DFT results

## Sr3Ta2O8 (space group C2/c), (001) surface plane, terminated by a half layer of Sr over O, from the bulk band edges
hybrid DFT (HSE06) results
ionization potential: 6.3 eV

## TiAl0.5Ga0.5 (space group P4/mmm), random alloy
DFT (r2SCAN) results
mean sizes of spin moments in atomic spheres (Ti): 0.11 μB